Calculated properties

[HSE] tetragonal strontium digallide (SrGa2) [I4_1/amd]: DOS near EF (about ±0.2 eV) = 0.478 states/eV per atom
[LDA] black phosphorus (P): DOS near EF (about ±0.2 eV) = 0.054 states/eV per atom